Simulation summary

We ran r²SCAN+rVV10 on a cubic MgSe(100)/orthorhombic InSbS3(001) stack and found that its work of separation is 0.326 J/m^2, its d_min (film–substrate) is 2.68 angstrom and its interface dipole (ID) is -0.0461 eV.
We ran r²SCAN+rVV10 on a rhombohedral CdCN2(01-12)/tetragonal Ba4As2O(001) stack and found that its work of separation is 0.924 J/m^2, its d_min (film–substrate) is 2.64 angstrom and its interface dipole (ID) is 1.61 eV.